Calculated properties

compound & symmetry & method & result \\
\hline
LiGd$_2$AsS$_2$ & Immm, #71 & r2SCAN shifted to the HSE06 gap & refractive index at 589 nm (along a) 4.06; refractive index at 589 nm (along b) 2.94; refractive index at 589 nm (along c) 3.57 \\
KTl$_2$ReF$_8$ & P2/m, #10 & r2SCAN shifted to the HSE06 gap & refractive index at long wavelengths 1.66; electronic permittivity 2.77; refractive index at 589 nm 1.92; birefringence at long wavelengths 0.136; birefringence at 589 nm 0.692; onset of direct absorption at 1 per μm 2.09 eV \\
Zr$_3$MnAl$_3$Si$_2$ & P-62m, #189 & r2SCAN & formation energy -0.61 eV/atom \\
U$_2$(C$_2$O$_4$)F$_6$·2H$_2$O & C2/c, #15 & r2SCAN+U & electrons per atom (filled shells, U 6d) 1.2; band centre from the valence band top (filled shells, U 6d) -5.46 eV; electrons per atom (filled shells, U 5f) 2.5; band centre from the valence band top (filled shells, U 5f) -0.85 eV; electrons per atom (filled shells, H 1s) 0.3; band centre from the valence band top (filled shells, H 1s) -7.78 eV \\